The etch reaction ScF3(s) + 2 H2O(g) → ScF(OH)2(g) + 2 HF(g) of solid ScF3 (Pm-3m) was studied in RPBE//r2SCAN+rVV10 (remark: only r2SCAN+rVV10 has a lab check's verdict), where its overall reaction energy per atom removed equals 3.76 eV.
Within HSE06-D3(BJ)//r2SCAN+rVV10, the etch reaction AlF3(s) + 2 H2O(g) → AlF(OH)2(g) + 2 HF(g) of solid AlF3 (R-3c) (remark: only r2SCAN+rVV10 has a lab check's verdict) is found to have an overall reaction energy per atom removed of 4.03 eV.
Within RPBE//r2SCAN+rVV10, the reaction Hf* + 4 F* + 2 H(Me2amd)(g) → Hf vacancy + HfF2(Me2amd)2(g) + 2 HF(g) (Me2amd = N,N'-dimethylacetamidinate) at a top Hf atom (originally bonded to 6 F; already out on the surface, 6.3 Å from its lattice site) on F-covered monoclinic HfO2(-111), 18.3 F atoms/nm² (surface: rebuilt, cell area: 1.31 nm²) (remark: r2SCAN+rVV10 missed its lab check on which materials etch; the surface has many rebuilt forms, and lower ones may exist; the surface is metastable, as it has a lower form) is found to have an overall reaction energy per atom removed of 2.13 eV.
Within HSE06-D3(BJ)//r2SCAN+rVV10, the reaction La* + 3 Cl* + 2 H2O(g) → La vacancy + LaCl(OH)2(g) + 2 HCl(g) at a top La atom (originally bonded to 8 Cl) on (10-10)-oriented LaCl3 surface (1.96 nm² supercell) (remark: r2SCAN+rVV10 missed its lab check on which materials etch) is found to have an overall reaction energy per atom removed of 6.38 eV.
The reaction Pd* + 2 Cl* + H2O(g) → Pd vacancy + PdCl(OH)(g) + HCl(g) at a top Pd atom (originally bonded to 4 Cl) on (110) facet of α-PdCl2 (1.55 nm² supercell) was studied in r2SCAN+rVV10 (remark: this method missed its lab check on which materials etch; another spin state is close in energy), where its overall reaction energy per atom removed equals 6.08 eV.
The etch reaction HfF4(s) + 4 iPrOH(g) → Hf(OiPr)4(g) + 4 HF(g) of solid HfF4 (C2/c) was studied in r2SCAN+rVV10, where its overall reaction energy per atom removed equals 4.50 eV.
Within HSE06-D3(BJ)//r2SCAN+rVV10, the reaction Zr* + 4 F* + CO(g) → ZrF4(CO)(g) at the added Zr atom (originally bonded to 6 F) on β-phase ZrF4(100) with a single added ZrF4 unit (1.54 nm² supercell) (remark: not checked against measurements) is found to have an overall reaction energy per atom removed of 1.34 eV.
The reaction Cu* + 2 Cl* + 2 HNMe2(g) → Cu vacancy + Cu(NMe2)2(g) + 2 HCl(g) at a top Cu atom (originally bonded to 4 Cl) on (001)-oriented CuCl2 surface (1.67 nm² supercell) was studied in rev-vdW-DF2//r2SCAN+rVV10 (remark: r2SCAN+rVV10 missed its lab check on which materials etch; a lower magnetic state may exist; its electronic state is in doubt), where its overall reaction energy per atom removed equals 3.66 eV.
The etch reaction CuCl(s) + CH4(g) → Cu(CH3)(g) + HCl(g) of solid CuCl (F-43m) was studied in r2SCAN+rVV10, where its overall reaction energy per atom removed equals 4.05 eV.
The etch reaction MnCl2(s) + 2 HBr(g) → MnBr2(g) + 2 HCl(g) of solid MnCl2 (R-3m) was studied in HSE06-D3(BJ)//r2SCAN+rVV10 (remark: only r2SCAN+rVV10 has a lab check's verdict), where its overall reaction energy per atom removed equals 2.15 eV.
The etch reaction SnF4(s) + CH3SH(g) → SnF3(SCH3)(g) + HF(g) of solid SnF4 (I4/mmm) was studied in ωB97M-V//r2SCAN+rVV10 (remark: only r2SCAN+rVV10 has a lab check's verdict), where its overall reaction energy per atom removed equals 1.60 eV.
Within rev-vdW-DF2//r2SCAN+rVV10, the etch reaction CdF2(s) + 2 Hacac(g) → Cd(acac)2(g) + 2 HF(g) of solid CdF2 (Fm-3m) (remark: only r2SCAN+rVV10 has a lab check's verdict) is found to have an overall reaction energy per atom removed of 1.99 eV.
The reaction Ba* + 2 F* + HCl(g) → Ba vacancy + BaFCl(g) + HF(g) at a top Ba atom (originally bonded to 7 F) on (111)-oriented BaF2 surface (1.48 nm² supercell) was studied in HSE06-D3(BJ)//r2SCAN+rVV10 (remark: r2SCAN+rVV10 missed its lab check on which materials etch), where its overall reaction energy per atom removed equals 5.52 eV.
Within rev-vdW-DF2//r2SCAN+rVV10, the reaction Ca* + 2 F* + pyridine(g) → Ca vacancy + CaF2(py)(g) (py = pyridine) at a top Ca atom (originally bonded to 7 F) on (111)-oriented CaF2 surface (1.52 nm² supercell) (remark: not checked against measurements) is found to have an overall reaction energy per atom removed of 4.87 eV.
Within rev-vdW-DF2//r2SCAN+rVV10, the etch reaction FeCl2(s) + 2 NH3(g) → FeCl2(NH3)2(g) of solid FeCl2 (C2/m) (remark: only r2SCAN+rVV10 has a lab check's verdict) is found to have an overall reaction energy per atom removed of -0.05 eV.
Within RPBE//r2SCAN+rVV10, the etch reaction HfF4(s) + en(g) → HfF4(en)(g) (en = ethylenediamine) of solid HfF4 (C2/c) (remark: only r2SCAN+rVV10 has a lab check's verdict) is found to have an overall reaction energy per atom removed of -0.71 eV.